{"compound": "(0001)-oriented β-Si3N4 with 6.0 OH and 6.0 NH surface species per nm²", "system": "band of the O-H stretch of hydrogen-bonded OH bonded to Si (4 modes per cell) at the reacting site before the step O-H* + Hf(NMe2)4 → O-Hf(NMe2)3* + HNMe2, simulation cell of 1.5 nm²", "method": "r2SCAN+rVV10", "remark": "not checked against measurements", "infrared intensity (per cell, field normal to the surface) [km/mol]": 17}
{"compound": "amorphous InGaZnO4 surface with 6.9 OH groups per nm²", "system": "band of the rock of CH3 bonded to C (the 2nd highest in wavenumber of 3 such; 2 modes per cell) at the reacting site before the step O-H* + O-SiH2(NHtBu)* → (O)2SiH2* + tBuNH2 (earlier: SiH2(NHtBu)2 binds at O-H and loses NHtBu as tBuNH2), simulation cell of 1.2 nm²", "method": "DFT (PBEsol)", "remark": "not checked against measurements; one small patch, and a learned potential made the glass", "infrared intensity (per cell, field normal to the surface) [km/mol]": 1.5}
{"compound": "Q³ α-cristobalite SiO2(101) surface (4.9 SiOH nm⁻²)", "system": "band of the umbrella of CH3 bonded to O (3 modes per cell) at the reacting site before the step O-Hf(OMe)3* + H2O → O-Hf(OH)(OMe)2* + MeOH (earlier: Hf(OMe)4 monomer binds at O-H and loses OMe as MeOH), simulation cell of 1.6 nm²", "method": "DFT (PBEsol)", "remark": "not checked against measurements", "infrared intensity (per cell, field normal to the surface) [km/mol]": 0.4}
{"compound": "clean Ru(0001) surface", "system": "band of the skeletal bend at N bonded to two C and two Ru (mixed with the antisymmetric Ru-N stretch of N bonded to two C and two Ru; the 2nd highest in wavenumber of 3 such; one mode per cell) at the reacting site before the step NMe2* → MeN=CH2* + H* (earlier: NMe2 is adsorbed alone), simulation cell of 1.0 nm²", "method": "rev-vdW-DF2", "remark": "not checked against measurements", "infrared intensity (per cell, field normal to the surface) [km/mol]": 0.0}
{"compound": "otherwise clean Si(001) (2 × 1), top layer Ge", "system": "band of the twist of SiH2 bonded to two Ge (one mode per cell) at the reacting site before the step SiH2* → SiH* + H* (bridging neighbouring atoms of two dimers in one row (Ge and Ge)), simulation cell of 2.4 nm²", "method": "DFT (PBEsol)", "remark": "not checked against measurements", "infrared intensity (per cell, field normal to the surface) [km/mol]": 0.0}